Calculated properties

PBE0-D3(BJ) on r2SCAN+rVV10 geometries run on Si₂₇C₁₈O₄₅H₅₄ supercell representing low-k OSG (SiCOH) with 2 terminal methyls per 3 Si, reaction Si-O + HBr → Si-Br + H-O of one molecule with one Si-O bond, at one 1.65 Å bond picked for a low transition state, with the attacked Si bonded to 3 O and 1 C, and the leaving O to 2 Si at an angle of 127° to the bond (remark: the glass is a bond-switching model) finished: calculated supercell bandgap at the Γ point prior to insertion of the molecule = 7.88 eV, calculated supercell band gap at Γ with the unreacted molecule nearby = 7.64 eV, calculated transition-state band gap at Γ = 7.02 eV, calculated zone-center band gap of the reacted supercell = 7.90 eV
HSE06 run on O vacancy with added F near the interface of amorphous Al2O3 on β-Ga2O3(-201), 1.1 Å into the β-Ga2O3 from interface 1 (remark: one site in one model) finished: total spin moment in charge state +1 = 0.00 μ_B, distance from the F atom to its nearest bonded neighbor, Ga, in the +1 charge state = 1.949 Å, IAO partial charge on F (charge state +1) = -0.42 e
HSE06 on r2SCAN+rVV10 geometries run on lutetium and niobium co-doped tetragonal-phase HfO₂ (P42/nmc), at 6.25% and 6.25% of cation sites, respectively, stress-free, one quasi-random Hf28Lu2Nb2O64 cell (remark: not checked against measurements) finished: calculated band gap (counting any defect levels) = 4.86 eV
HSE06 run on quartz (silica) (P3₂21, No. 154), boron incorporated on the silicon sublattice next to a copper interstitial defect, charge +1, spin 1/2, about C1 symmetry, nucleus: O with 2 Si at 1.65 to 1.66 Å, 2.44 Å from the atom with the most spin finished: spin-up minus spin-down p occupation in the atom's PAW sphere = 0.027 electrons
r2SCAN-D4//ωB97X-D3(BJ) run on gas-phase ion-pair formation e⁻ + C5F12 → n-C3F7⁻ + C2F5⁺ + e⁻, parent molecule: perfluoropentane (remark: not checked against measurements) finished: 0 K thermochemical threshold energy = 10.88 eV
LAK run on oxygen vacancy in a stack of (001)-oriented monoclinic HfO₂ between two TaN(001) electrodes, 1.9 Å from the electrode's outer plane at interface 2, at a site bonded to 2 Hf + 1 Ta, 7.5×10¹³ per cm² (remark: one site in one model; includes another atom's leaving its site; not checked against measurements) finished: ΔEf at the gate-electrode Fermi level, O₂ molecules as reference = 3.96 eV, O scavenging energy with the electrode interior taking up this site's O interstitially (negative = energy gain) = 1.83 eV, gettering energy of this site's O at pre-existing N vacancies in the electrode (negative = favorable) = 1.77 eV, energy cost of taking O from this site to the nearer interface (negative = energy gain) = -1.86 eV
LC-ωPBE-D3(BJ)/SMD//B3LYP-D4 run on aqueous cleavage of the Si-O bond of Si(OH)2(O⁻)-OSiH3 (a cluster model of SiO2 in an alkali) by HF, 3 further explicit waters, etchant at 1 mol/L, associative path (remark: this method missed its lab check; the change with temperature is unreliable) finished: decadic logarithm of the Eyring–Polanyi rate per bond in s⁻¹ at 80 °C with etchant at 1 mol dm⁻³ = 5.7
r2SCAN+rVV10 run on a-SiC:H with 42 at.% H (modeled as Si₄₀C₄₄H₆₀), reaction Si-CH3 + H2 → Si-H + CH4 of one molecule with one Si-CH3 bond, at one 1.86 Å bond picked as typical, with the attacked Si bonded to 4 C, and the leaving C to 3 H and 1 Si at angles of 107°, 113° and 114° to the bond (remark: not checked against measurements; the glass is a bond-switching model) finished: initial-state energy (molecule next to the bond) referenced to the free gas and the bare glass = -0.03 eV
r2SCAN+rVV10//rev-vdW-DF2 run on ring-to-chain isomerization of adsorbed C6 on Ir(211), chain-C6: a chain of bare carbon atoms, ring-C6: a ring of bare carbon atoms (remark: not checked against measurements) finished: reaction energy at infinite separation of the adsorbed species = -1.55 eV
a collision-limit estimate on CCSD(T)//PBE0-D3(BJ) run on gas-phase reaction Zr(MeCp)(OMe)3 → Zr(MeCp)(OMe)2 + OMe (remark: not checked against measurements) finished: log10 of the upper limit to the high-pressure-limit rate constant (s⁻¹) at 200 °C = -29.9, log10 of the upper limit to the high-pressure-limit rate constant (s⁻¹) at 300 °C = -21.3, log10 of the upper limit to the high-pressure-limit rate constant (s⁻¹) at 400 °C = -15.2
ωB97X-D3(BJ) run on transition state for the gas-phase protolysis reaction TiI₄ + N₂H₄ → Ti(NH₂NH)I₃ + HI, singlet path, step 2 of 2 finished: imaginary-mode wavenumber (magnitude) = 657 1/cm, net Hirshfeld charge on the first reactant moiety = -0.27 e
r2SCAN run on low-density amorphous InGaZnO₄ (4.75 g/cm³), O atom (bonded to 2 Ga and 2 Zn; to 1 In, 2 Ga and 1 Zn without the defect; 3.28 Å from the defect) at interstitial H (charge -1; as H on metal; nearest metals In at 1.8 Å, Ga at 2.7 Å, Zn at 2.8 Å, Ga at 3.1 Å and In at 3.3 Å) (remark: not checked against measurements; a learned potential made the glass; usually not the lowest form at this charge; without the cell's charged background, about 0.2 eV higher per unit of positive charge; with the core hole its sign may differ) finished: initial-state O 1s core-level binding energy shift relative to the O average in the defect-free film = 0.49 eV, ΔEB(O 1s, initial state) with respect to the same site in the defect-free cell = -0.15 eV